HSE06 on r2SCAN geometries run on P63mc phase of AlN incorporating 3.0×10²¹ Te atoms per cm³ in place of 6.25% of its N atoms, without spin-orbit coupling, periodic arrangement of neutral dopant atoms, undoped bulk r2SCAN cell dimensions (remark: not checked against measurements; the structure may be peculiar to so small a cell) finished: calculated minority-channel Te p gap-level centroid, E − E_VBM = 1.04 eV, calculated bottom of the minority-spin tellurium p level in the gap above the valence band edge = 1.03 eV, calculated E_top(Te p, minority spin, in gap) − E_VBM = 1.05 eV, fractional occupation of the minority-spin Te p level within the gap = 100 %, share on Te of the minority-spin Te p level in the gap = 49 %